DFT results

We ran r2SCAN on AlZnRh₂ (space group Pmma) and found that its ρλ figure of merit along the worst transport axis is 14.3 ×10⁻¹⁶ Ω m².
When Sn₄Ni₅Sr₂ (space group C2/m) is calculated with r2SCAN, the ρλ figure of merit along the worst transport axis is 40.7 ×10⁻¹⁶ Ω m².
We ran r2SCAN on In₂Ni₉Nb (space group P4/mmm) and found that its ρλ figure of merit along the worst transport axis is 28.9 ×10⁻¹⁶ Ω m² and its current spin polarization is 11 %.
We ran r2SCAN on NiCa₃Si₂ (space group Pnma) and found that its ρλ figure of merit along the worst transport axis is 106 ×10⁻¹⁶ Ω m².
We ran r2SCAN on SnGaPd₄Sc₂ (space group R-3m) and found that its ρλ figure of merit along the worst transport axis is 14.5 ×10⁻¹⁶ Ω m².
We ran r2SCAN on GaPt₃BaSi (space group Cmcm) and found that its ρλ figure of merit along the worst transport axis is 56.3 ×10⁻¹⁶ Ω m².
When Ni₃CuSe₈ (space group C2/m) is calculated with r2SCAN, the ρλ figure of merit along the worst transport axis is 22.4 ×10⁻¹⁶ Ω m².
When PdNi₃Y₄ (space group Pmm2) is calculated with r2SCAN, the ρλ figure of merit along the worst transport axis is 27.7 ×10⁻¹⁶ Ω m².